Calculated properties

formula  system  theory  remark  harmonic wavenumber [cm-1]
α-cristobalite SiO2(101) surface with 4.9 single silanol groups per nm²  band of the Hf-O stretch of OH bonded to Hf (mixed with the bend of OH bonded to Hf; the 2nd highest in wavenumber of 3 such; one mode per cell) at the reacting site before the step Hf-O-H* + HfCl4 → Hf-O-HfCl3* + HCl (earlier: HfCl4 binds at O-H and loses Cl as HCl, then H2O replaces the grafted group's Cl with OH, releasing HCl (three times)), 1.6 nm² cell  rev-vdW-DF2  such values missed their lab check in r2SCAN+rVV10; less sure, as it couples to atoms that were held  609
clean (2 × 1) Si(001) surface  band of the Ge-H stretch of GeH bonded to three Si (one mode per cell) at the reacting site after the step SiH3CH3(g) → SiH2CH3* + H* (at neighbouring atoms of two dimers in one row (bare Ge and bare Ge)), 2.4 nm² cell  PBEsol  the product may have lower forms  1987